## LaScPt2Zn (space group I-4m2), (100) surface, 6.1 Å film
MS-B86bl results
density of states within about 0.2 eV of the Fermi energy: 0.616 states/eV per atom

## PtSe4, Sb substituting for Pt in a sheet, 1 in 4
HSE06 results
work function: 5.04 eV

## ordered VMoS₂Te₀.₅Se₁.₅ (space group Pm, No. 6)
rev-vdW-DF2 results
density: 5.614 g/cm^3
mean NN distance: 2.442 Å
unit-cell parameter a: 5.657 Å
unit cell dimension b: 3.271 Å
lattice constant c: 12.71 Å
conventional-cell β: 98.48 deg

## Hf3Co2Zn3 (space group P31m), Fe substituting for Co, 1 in 6
r2SCAN+rVV10 results
substitution energy E_sub: 0.78 eV

## Pd₂TiSc (space group P4/mmm, No. 123), neutral vacancy on the Ti sublattice, 32-atom cell, chemical potentials of the pure elements
BEEF-vdW results
remark: doubtful: it includes the strain energy of another functional's geometry
formation enthalpy: 1.11 eV

## GaMnGe (space group P4/nmm, No. 129), substitutional Sb impurity at the Ge site, substitution level 1/8
LDA results
remark: doubtful: it includes the strain energy of another functional's geometry
substitution energy E_sub: 0.60 eV

## Sn₃Pd₁₂Ca (space group P4/mmm, No. 123), substitutional Pb impurity at the Sn site (site 2 of 2), substitution level 1/6
PET-MAD-S 1.6 (machine-learned potential) results
substitution energy E_sub: 0.78 eV

## ordered Ga₀.₁₂₅Al₀.₈₇₅N (space group Fmm2, No. 42), neutral vacancy on the Al sublattice (site 3 of 4), 48-atom cell, chemical potentials of the pure elements
MACE-MPA-0 (machine-learned potential) results
formation enthalpy: 6.78 eV

## AlB2-type TaB2 (space group P6/mmm), (10-11) surface, 4.1 Å film
r²SCAN results
work function: 4.69 eV
lab value: TaB2 (P6/mmm): work function 4.09 eV (298 K)

## Ag4Bi3SbO4S4 (space group I4mm)
r2SCAN+D3(BJ) results
calculated electronic band gap: 0.79 eV

## ordered AgCl₀.₇₅Br₀.₂₅ (space group I4̄2m, No. 121), substitutional Se impurity at the Cl site (site 2 of 2), substitution level 1/12
HSE06 results
remark: doubtful
net spin magnetization integrated over the cell: 1 μ_B
largest local magnetic moment (spin contribution): 0.366 μ_B

## CdZn5Se3Te3 (space group Cm)
DD-RSH-CAM results
calculated largest eigenvalue gap in the neighborhood of the Fermi level: 2.361 eV
calculated HOMO-LUMO gap: 2.361 eV

## Cu₅Pt₅Y₂ (space group Pmmm, No. 47), neutral interstitial H, 24-atom cell, chemical potentials of the pure elements
mBEEF results
remark: doubtful: it includes the strain energy of another functional's geometry
formation enthalpy: 0.46 eV

## AlGa₂ScO₆ (space group C2/c, No. 15)
SevenNet-l3i5+D3(BJ) (machine-learned potential) results
shear modulus (VRH average): 75.53 GPa
E_Hill: 197.1 GPa
ν_H: 0.305

## ordered Ga₂.₅Al₁.₅N₃P (space group Cm, No. 8), substitutional C impurity at the P site (next to 3 Al and 1 Ga), substitution level 1/4
r²SCAN results
unit-cell parameter a: 12.33 Å
unit cell dimension b: 3.241 Å
lattice constant c: 11.46 Å
average distance from the impurity site to the 4 nearest atoms: 1.944 Å
relative variation of the volume per atom: -3.965 %

## ordered Mg₀.₅Zn₀.₅O (space group Pmma, No. 51), substitutional B impurity at the Zn site (site 1 of 2), substitution level 1/8
optB86b-vdW results
remark: doubtful: it includes the strain energy of another functional's geometry
substitution energy E_sub: 2.26 eV

## Bi₂Mg₂Sr (space group C2/m, No. 12)
HSE06 results
remark: doubtful: it includes the strain energy of another functional's geometry
formation enthalpy: -0.64 eV/atom

## FeIrCaGe₂ (space group I4̄m2, No. 119), substitutional Ba impurity at the Ca site, substitution level 1/5
HSE06 results
substitution energy E_sub: 0.86 eV

## (112̄0) CuPtNb surface (space group P6̄m2, No. 187), 10.8 Å slab
LDA results
work function: 4.68 eV

## (010) monoclinic Bi₂Rh surface, 6.8 Å slab
r²SCAN results
mean NN distance: 2.653 Å
extent of the slab's atomic coordinates along the surface normal: 5.324 Å
smallest interatomic separation: 2.622 Å

## (110) PdNbTi₂ surface (space group P4/mmm, No. 123), 11.2 Å slab
r2SCAN+SOC results
remark: doubtful: it includes the strain energy of another functional's geometry
specific surface energy: 2.12 J/m2

## LuYCsBr₇ (space group Amm2, No. 38)
PET-OMat-S (machine-learned potential) results
aggregate shear-wave velocity V_S: 1.718 km/s
Debye temperature from elastic constants: 172.3 K

## Pd₇NiPt₂La₂ (space group C2/m, No. 12)
r²SCAN results
density: 11.31 g/cm^3
mean NN distance: 2.679 Å
unit-cell parameter a: 10.47 Å
unit cell dimension b: 8.873 Å
lattice constant c: 5.273 Å
conventional-cell β: 118.1 deg

## (100) In₂Sr₂O₅ surface (space group C2/m, No. 12), 19.2 Å slab
HSE06 results
E_vac − E_VBM: 4.65 eV

## (112̄0) Cu₆TaTi₂ surface (space group P6/mmm, No. 191), 10.9 Å slab
PBEsol results
calculated electronic band gap: 0.00 eV

## AlCu₆Co (space group R3̄m, No. 166)
r²SCAN results
frequency of the lowest Γ-point optical mode (negative values denote imaginary frequencies): 100.1 cm-1

## VMoWSe₆ (space group Cm, No. 8), 2D slab, 2 layers thick
rVV10 results
energy of cleavage: 0.49 J/m2

## Cu₂Ni₃Co (space group P4mm, No. 99)
HSE06 results
remark: doubtful: the cells may be in different spin or electronic states, so their differences needn't come from the stated change
net magnetic moment μ: 0.70 μ_B/atom

## Al₂GaAu₃ (space group P2₁/m, No. 11), neutral native Al interstitial, supercell size: 24 atoms
PBEsol results
density of states within about 0.4 eV of the Fermi energy: 0.235 states/eV per atom

## BiPtBaO₆ (space group P312, No. 149), substitutional F impurity at the O site, substitution level 1/18
r²SCAN results
density of states within about 0.4 eV of the Fermi energy: 0.573 states/eV per atom

## NiScGe (space group Pnma, No. 62)
PET-OMat-S (machine-learned potential) results
V/N: 15.7 Å3/atom

## TaAlC₂ (space group P3m1, No. 156)
PBEsol results
density of states within about 0.4 eV of the Fermi energy: 0.174 states/eV per atom